Within r²SCAN+D3(BJ), the ordered Cs0.75Na0.25Te(010) surface in Immm (9.7 Å thick film) (remark: doubtful: it includes the strain energy of another functional's geometry) is found to have a surface formation energy of 0.39 J m-2.
Fe in Fm-3m was studied in r2SCAN, where its lattice parameter a equals 10.23 Å. Experimentally, it has a = 3.59 Å (fcc, metastable fcc phase).
Within r2SCAN, an aluminum substitutional on gallium (Al_Ga) in Mn3Ga in P2_1/m (substituted fraction x = 1/8) is found to have a DOS near EF (about ±0.4 eV) of 0.667 states/eV per atom and a highest spin magnetic moment among all atomic sites of 3.863 μ_B.
Within MACE-MPA-0 (machine-learned potential), 1T''-VTe2 in C2/m (remark: doubtful: it includes the strain energy of another functional's geometry) is found to have an E_f of -0.34 eV/atom.
The (110) surface of W4Cr5 in I4/mmm (12.6 Å film) was studied in HSE06 (remark: doubtful: it includes the strain energy of another functional's geometry), where its surface formation energy equals 3.49 J m-2.
Within optB88-vdW, Zr2Ti4NbN7 in R-3m is found to have a DOS near EF (about ±0.4 eV) of 0.408 states/eV per atom.
Within PBEsol, Ca2PdPtAu2Al4 in Amm2 is found to have a cell volume per atom of 19.3 A^3/atom.
Within PBEsol, a vanadium substitutional on titanium (3-fold site) in Ti2CoAl in Cm (substituted fraction x = 1/18) is found to have a DOS near EF (about ±0.4 eV) of 1.038 states/eV per atom and a spin polarization near EF of -0.92 %.
the Rh3Si(101) surface in I4/mcm (10.8 Å thick film) was studied in r²SCAN+SOC, where its DOS near EF (about ±0.2 eV) equals 0.895 states/eV per atom.
Within HSE06, the Pt8Ga(110) surface in I4/mmm (11.7 Å thick film) is found to have a work function of 5.53 eV.
Within PBEsol, BaZn2AsSb in P4/nmm is found to have a DOS near EF (about ±0.2 eV) of 0.264 states/eV per atom.
Within r2SCAN, the (11-20) surface of Ag4Al3 in R-3m (7.2 Å film) is found to have a work function of 4.12 eV.
Within MACE-MPA-0 (machine-learned potential), MgNb3O8 in Cm is found to have an E_f of -2.76 eV/atom.
Within PBEsol+D3(BJ), Sr2CaPbSe4 in P2/m (remark: doubtful: it includes the strain energy of another functional's geometry) is found to have an E_f of -1.67 eV/atom.
A tantalum substitutional on molybdenum (Ta_Mo) in ordered W0.5Mo0.5Si in P4mm (substituted fraction x = 1/8) was studied in HSE06 (remark: doubtful: it includes the strain energy of another functional's geometry), where its substitution energy E_sub equals 0.07 eV.
the TaB2(100) surface in I4_1/amd (7.9 Å thick film) was studied in HISS, where its work function equals 5.12 eV. In the lab, TaB2 (P6/mmm) shows a work function of 4.09 eV (298 K).
Within r2SCAN, a nickel substitutional on rhodium (Ni_Rh) in a sheet of RhSbS3 (substituted fraction x = 1/8) is found to have a lattice parameter a of 3.640 Å, a b lattice parameter of 6.373 Å, a thickness between the outermost atoms of 6.083 Å, an average distance from the dopant site to its 6 nearest neighbors of 2.471 Å and a change in the in-plane area per atom of 0.008 %.
A strontium substitutional on gadolinium (Sr_Gd) in GdNiO3 in R-3c (substituted fraction x = 1/8) was studied in HSE06 (remark: doubtful), where its DOS near EF (about ±0.4 eV) equals 0.071 states/eV per atom, its spin polarization near EF equals 100 % and its total magnetic moment per cell equals 56 μ_B.
LiFeTi2O6 in R3 was studied in HSE06 (remark: not the ground state), where its cell volume per atom equals 10.0 A^3/atom.
Ir4CuAl5 in P4/mmm was studied in PBEsol, where its cell volume per atom equals 13.3 A^3/atom.
Within r²SCAN+rVV10, a neutral Te vacancy in SnZnSeTe in Cm (36-atom cell) is found to have a calculated widest band gap in the vicinity of the Fermi level of 0.277 eV and a calculated energy gap between occupied and unoccupied states of 0.277 eV.
Within r²SCAN+rVV10, a neutral titanium monovacancy (v_Ti) in TiVMoCo in F-43m (32-atom supercell, elemental reference states) is found to have a defect formation enthalpy ΔHf of 3.66 eV.
TeAsI in P2_1/m was studied in MACE-MPA-0+D3(BJ) (machine-learned potential), where its bulk modulus equals 27 GPa.
Sr2SnPbH12 in R-3 was studied in MS2, where its cell volume per atom equals 11.5 A^3/atom.
Within BEEF-vdW, ScIr2Co in C2/m is found to have a net spin moment of 0.19 Bohr magnetons per atom.
Within HSE06, the Al2Te3(010) surface in Cc (12.7 Å thick film) is found to have an average nearest-neighbour interatomic distance of 2.570 Å, a distance between the top and bottom atomic planes of the slab of 11.11 Å and a smallest interatomic separation of 2.511 Å.
Within r2SCAN, BeCd3Te4 in I-42m is found to have an elastic stiffness constant C44 of 24.49 GPa, a VRH Poisson's ratio of 0.319, a polycrystalline longitudinal elastic wave velocity vl of 3.509 km s⁻¹, a transverse sound velocity vt of the polycrystalline aggregate of 1.809 km s⁻¹ and a Debye temperature ΘD from the average sound velocity of 190.8 K.
the Ga3N2P(100) surface in C2 (15.2 Å thick film) was studied in WC, where its ionization potential equals 5.58 eV.
Within PBEsol, the Co2AgAl(11-20) surface in P3m1 (6.7 Å thick film) is found to have a surface formation energy of 1.58 J m-2.
the BaAsF(100) surface in Cmcm (8.9 Å thick film) was studied in r2SCAN, where its surface formation energy equals 0.73 J m-2.
Within HSE06, LiMg2InSe4 in Ama2 is found to have a calculated band gap of 2.24 eV.
Within r2SCAN, CsRbCa2As2 in P4mm is found to have a hole effective mass mh* harmonically averaged over directions of 0.984 m0 and a median optical transition energy of 4.192 eV.